Simulation summary

formula  symmetry  case  theory  remark  Al 2p core-level binding energy shift from the defect-free crystal [eV]
wurtzite AlN  P63mc  Ge on Al's site next to interstitial H, charge 0, atom: Al with 1 H at 1.80 Å and 4 N at 1.90 to 1.95 Å, 1.8 Å from the defect  PBEsol ΔSCF on r²SCAN geometries  such values missed their lab check, which had only other elements  -0.05
corundum (Al2O3)  -  pair made of N substituting for O and a vacant O site, charge -1, atom: Al with 4 O at 1.86 to 2.02 Å and 1 N at 1.88 Å, 1.9 Å from the defect  HSE06 ΔSCF on r²SCAN geometries  such values missed their lab check, which had only other elements  -1.26